DFT results

Crystal  Symmetry  System  Theory  Remark  Result
amorphous InGaZnO4 surface bearing 6.9 OH groups per nm²  -  reaction O-H* + O-SiHCl2* → (O)2SiHCl* + HCl (later ligand exchange; following O-H* + SiHCl3 → O-SiHCl2* + HCl; the grafted Si is bonded to one O of the surface), in-plane supercell area 1.16 nm²  ωB97M-V//r2SCAN+rVV10  not checked against measurements; may be largely strain; one patch of a glass that a learned potential made  ΔE to the non-interacting products (reaction energy) 0.24 eV; E_rxn, adsorbed final state, no desorption -0.16 eV; product desorption energy 0.40 eV
As-site-doped InAs (F-43m) with 5.6×10²⁰ Ge atoms per cm³ (3.12% of that sublattice)  -  neutral dopants in a periodic supercell, lattice constants fixed at the undoped r2SCAN+rVV10 values, without SOC  HSE06 on r2SCAN geometries  not checked against measurements  energy difference between the valence band edge and the Fermi level (Ev − EF) 0.178 eV; EC − EF 0.511 eV
gas-phase dissociative ionization e⁻ + SnCl2(PMe3) → SnCl(PMe3) + Cl⁺ + 2 e⁻  -  -  r2SCAN-D4//ωB97X-D3(BJ)  not checked against measurements  thermochemical threshold at 0 K 17.03 eV
gaseous Ru(CO)4(PF3)⁺  -  doublet, cation of: tetracarbonyl(trifluorophosphine)ruthenium  ωB97X-D3(BJ)  -  zero-point vibrational energy (ZPVE) 1.228 eV
*SiI4 → *SiI3 + *I on NbSi2(10-12) (Si-terminated)  -  -  RPBE//rev-vdW-DF2  it probably has a faster way to split; the reactant is unbound in this method, so this means little  Ea from the adsorbed reactant 0.21 eV
beta-Si3N4  P63/m  interstitial Fe, charge -2, spin 1, about Cs symmetry, nucleus: Si with 4 N at 1.71 to 1.79 Å and 1 Fe at 2.35 Å, 2.35 Å from the atom with the most spin  r2SCAN on HSE06 geometries  the isotropic part lacks core polarization  ²⁹Si Fermi contact term 5.69 MHz; axial component b of the ²⁹Si hyperfine tensor (A∥ = a + 2b) -0.28 MHz
third intermediate in the aqueous cleavage of the Si-O bond of Si(OH)2F-OSiH3 (a cluster model of SiO2) by water (helped by H2SO4)  -  3 further explicit waters, etchant at 1 mol/L, its parts already together, associative path; at this point: adduct  B3LYP-D4/C-PCM  -  distance between the central Si and the leaving O 1.926 Å
thermal atomic layer deposition of Ir on Ir(111) from IrCl(CO)3 and O2, with IrCl(CO)3 dosed first  -  doses: 10 Pa for 2 s then 100 Pa for 10 s, with 5 s purges  a mean-field microkinetic model on optB88-vdW//rev-vdW-DF2 (worse than guessing on published processes)  this model missed its lab check; the model has no sink for the precursor's carbon, so any that stays limits growth; unlimited, CVD-like growth from an endless supply of gas  net GPC (Ir, 300 °C) 41 atoms/nm²
gaseous MnS2  -  name: manganese disulfide  binary-encounter-Bethe (BEB) theory on Hartree-Fock orbitals with an ωB97M-V threshold  not checked against measurements; its ionization threshold is unsure; Hartree-Fock's electronic state may differ from DFT's; spin-contaminated  70 eV total electron ionisation (EI) cross-section 10.5 Å²; 100 eV total electron ionisation (EI) cross-section 9.86 Å²; 200 eV total electron ionisation (EI) cross-section 7.60 Å²; 500 eV total electron ionisation (EI) cross-section 4.45 Å²; 1000 eV total electron ionisation (EI) cross-section 2.71 Å²
cyclo[CH(SiI2)CHCHCHCH] adsorbed on Si-terminated TiSi(210) (axes b < c < a)  -  -  rev-vdW-DF2  some starts fell apart, so it may be short-lived  d_Si–C of the adsorbed species 1.94 Å; maximum C–C bond distance in the adsorbate 1.55 Å
N on C's site with added H near the interface of SiO2 on 4H-SiC(11-20)  -  d = 2.4 Å into 4H-SiC from interface 1  HISS  one site in one model; the passivant doesn't stay bonded at the defect; not checked against measurements  dissociation energy for release of a free H atom, defect charge q = 0 in both initial and final states 3.11 eV; energy released on binding a free H atom with the Fermi level in the middle of the 4H-SiC band gap 3.06 eV; energy gain on capture of a neutral H atom from vacuum (Fermi level at the 4H-SiC conduction-band minimum, positive if exothermic) 1.84 eV
SiO2(101) (α-cristobalite, 4.9 single silanols/nm²)  -  band of the O-H stretch of OH bonded to Hf (one mode per cell) at the reacting site after the step Hf-O-H* + HfCl4 → Hf-O-HfCl3* + HCl (earlier: HfCl4 binds at O-H and loses Cl as HCl, then H2O replaces the grafted group's Cl with OH, releasing HCl (three times)), 1.6 nm² per periodic cell  GGA-PBEsol  not checked against measurements; the product may have lower forms; rough, from few k-points  sum of the two in-plane components of the infrared intensity per cell 160 km/mol
CNH* dissociation into NH* and C* on Mo(110)  -  -  rev-vdW-DF2  not checked against measurements  reaction energy for separately adsorbed reactants and products -1.06 eV
the reaction COOH* → CO2* + H* on Mo/Si-terminated tetragonal MoSi2(110)  -  -  rev-vdW-DF2  this method missed its lab check  Ea from the adsorbed reactant 0.85 eV
MgO  Fm-3m  Na on Mg's site next to a vacancy of Mg, in its lowest form at each charge  r2SCAN meta-GGA  the supercell may bias an open shell's anisotropy; not checked against measurements  (dE_f/dε_∥)_min over orientations, (001) biaxial strain, tension positive, q = -1, EF = E_VBM -97 meV/%; maximum dE_f/dε over defect orientations for biaxial tensile strain in the (001) plane, q = -1, EF at the VBM -95 meV/%; strain derivative of the defect formation energy for uniaxial stress along [110] (tensile strain positive), charge state -1, EF at the VBM, minimum over defect orientations -60 meV/%; strain coefficient of the formation energy (tension positive) for uniaxial loading along [110] with free lateral relaxation, most positive over orientations, charge -1, Fermi level at EV -32 meV/%
wurtzite CoO(0001) with 5.7 bridging OH per nm² (a model of cobalt's native oxide)  -  reaction MoCl5 → MoCl4* + Cl* at a full inhibitor layer of aniline (bound by aniline + OH* → C6H6N* + H2O; 3.6 per nm²), 1.40 nm² cell, gas at 10 Pa  transition-state theory on optB88-vdW//r2SCAN+rVV10  not checked against measurements; from a constrained structure, not a true saddle; its electronic state is in doubt; other bonds change too; the rate leaves out the wait in a deeper state, so may be far too fast; the top may be a constrained point on the way into the layer; this method nearly closes the oxide's gap; with estimated vibrations  common logarithm of the rate coefficient for the reverse process (per second) at 400 °C 2.6